Simulation summary

Formula & Space group & Method & Result \\
\hline
Zn2AlO2(AsO4) & Pbcm & r2SCAN+rVV10 & density ρ 5.25 g/cc; formation energy with respect to competing phases 24 meV/atom; energy of cohesion 4.75 eV atom⁻¹ \\
AlTiTaN4 & Imma & DFT-r2SCAN & density ρ 6.77 g/cc; formation energy with respect to competing phases 85 meV/atom; energy of cohesion 6.49 eV atom⁻¹ \\
Li7Sc8Cu8BeGa6Al & R3m & DFT-PBEsol & density ρ 5.03 g/cc; formation energy with respect to competing phases 33 meV/atom; density of states at the Fermi level 0.30 per eV per atom \\
Sr3Nb2CS4 & Pm & DFT-r2SCAN & density ρ 4.34 g/cc; formation energy with respect to competing phases 118 meV/atom; energy of cohesion 5.51 eV atom⁻¹; density of states at the Fermi level 0.19 per eV per atom \\
Sn2O3 (ditin trioxide) & P21/c & r2SCAN+rVV10 & density ρ 6.37 g/cc; energy of cohesion 4.84 eV atom⁻¹ \\
Bi2UO6 (bismuth uranate) & P21/c & DFT-r2SCAN & density ρ 9.27 g/cc; formation energy with respect to competing phases -42 meV/atom; energy of cohesion 5.24 eV atom⁻¹ \\
YMoBO6 & P21 & DFT-r2SCAN & density ρ 4.61 g/cc; formation energy with respect to competing phases 42 meV/atom; energy of cohesion 6.44 eV atom⁻¹ \\
Sr2MoO5 & Pna21 & DFT-r2SCAN & density ρ 5.28 g/cc; formation energy with respect to competing phases 7 meV/atom; energy of cohesion 5.76 eV atom⁻¹ \\